First-principles data

Calculations on neutral Va_La (site 1 of 5) in Al1 La14 Y1 (space group P4/mmm) (supercell size: 32 atoms) with r2SCAN+rVV10+SOC yield an average DOS within approximately ±0.4 eV of the Fermi level of 1.371 states/eV per atom. Calculations on CsAuSe3 (space group C2/c) with r²SCAN yield a formation energy of -0.58 eV atom⁻¹. Calculations on the Fe1 Ga1 Zr4 (110) surface (space group P4/mcc) (4.6 Å thick layer) with GGA-PBEsol yield an average DOS within approximately ±0.2 eV of the Fermi level of 1.199 states/eV per atom. With HSE, we obtain for Ba1 Br3 I3 Pb2 (space group P-6) (remark: doubtful: the cell and its end members may not have kept one structure) a formation energy referenced to the P-62m phases of BaBrI and PbBrI of 9.031 meV per atom. With GGA-PBEsol, we obtain for Sb1 Sc5 Se5 (space group C2/m) an average DOS within approximately ±0.4 eV of the Fermi level of 0.370 states/eV per atom, a Hill shear modulus of 45.41 GPa, a polycrystalline Young's modulus (Hill) of 112.0 GPa, a ν_VRH of 0.234, a longitudinal sound velocity vl (polycrystalline) of 5.073 km/s and a transverse acoustic velocity vT in polycrystalline form of 2.990 km/s. With r2SCAN+D3(BJ), we obtain for neutral Zr_Rh (site 4 of 5) in Rh12 Sc1 Zr3 (space group P4/mmm) (supercell size: 32 atoms) an average DOS within approximately ±0.4 eV of the Fermi level of 0.745 states/eV per atom. Calculations on Li1 Lu1 S1 Se1 (space group P1) with HISS yield a theoretical energy band gap of 3.04 eV. With r2SCAN+SOC, we obtain for Re_Ta in Ta2GaC MAX phase (space group P6_3/mmc) (on 1 of 16 sublattice sites) a substitution energy E_sub of 1.87 eV. Calculations on Ta2Nb2TiC5 (space group R3m) with SG4 yield an average DOS within approximately ±0.4 eV of the Fermi level of 0.330 states/eV per atom. Calculations on Se_Sn (6-fold site) in O4 Sn3 (space group P2_1/c) (on 1 of 12 sublattice sites) with optB88-vdW (remark: doubtful: it includes the strain energy of another functional's geometry) yield a substitution energy E_sub of 4.16 eV. With r2SCAN+D3(BJ)-ATM, we obtain for the ordered K0.5Na0.5C (010) surface (space group Pnma) (13.6 Å thick layer) an EA of 0.79 eV. With PBEsol+D3(BJ), we obtain for a two-dimensional structure of As (space group P-3m1) (number of layers: 1) an EA of 3.66 eV. With r²SCAN, we obtain for neutral Va_Al (site 3 of 3) in Al3 W1 (space group Pmm2) (32-atom cell, Al-rich growth conditions) a ΔEf of 2.15 eV. With HSE, we obtain for a slab cut parallel to the (110) plane of ordered SrMg0.5Zn0.5 (roughly 8 Å in thickness, outermost Mg sites occupied by Tl) a workfunction of 2.96 eV. Calculations on Li2 O1 (space group P4_2/mnm) with mTASK yield a theoretical energy band gap of 6.51 eV. In experiments on Li2 O1 (Fm-3m), the band gap is 8.0 eV (single crystal). Calculations on La substituting for Hf (site 2 of 2) in Hf2TaSnS8 (space group P3m1) (1 in 8) with HSE06+D3(BJ) yield a substitution energy E_sub of 2.09 eV. Calculations on P_Se (site 3 of 3) in Li2 S1 Se3 Ta2 (space group P3m1) (on 1 of 12 sublattice sites) with HSE (remark: doubtful: the cell isn't fully relaxed) yield a substitution energy E_sub of 0.88 eV. Calculations on the (100) surface of PuOCl (space group P4/nmm) (9.8 Å film) with GGA-PBEsol yield a largest local magnetic moment (spin contribution) of 4.306 Bohr magnetons. Calculations on neutral Va_S in Mn1 S2 Zr6 (space group P31m) (supercell size: 27 atoms) with GGA-PBEsol yield a mean outward NN displacement Δr around the defect of 0.054 Å and a largest displacement of a host atom of 0.161 Å. With r²SCAN, we obtain for neutral Ga_i in Cu1 Ga4 In1 Se8 (space group P-42m) (supercell size: 28 atoms) a theoretical largest Eg near the Fermi energy of 0.821 eV and a theoretical occupied-unoccupied gap of 0.000 eV. Calculations on Mg1 Ni4 P2 (space group P4_2/mnm) with HSE (remark: doubtful: it relaxed to a cell whose proportions differ from the given one's by over 8%) yield an average DOS within approximately ±0.4 eV of the Fermi level of 0.387 states/eV per atom. With N12, we obtain for Ga1 Pd2 Sb1 Ti2 (space group I-42d) a V/N of 18.1 Å3/atom. With GGA-PBEsol, we obtain for the Al2 Ga3 P4 Sb1 (11-20) surface (space group R3m) (5.9 Å thick layer) a surface energy of 0.81 J m-2. With r2SCAN+SOC, we obtain for Sc3Ir2Zn (space group P4/mmm) (remark: doubtful: it includes the strain energy of another functional's geometry) a formation energy of -0.91 eV atom⁻¹.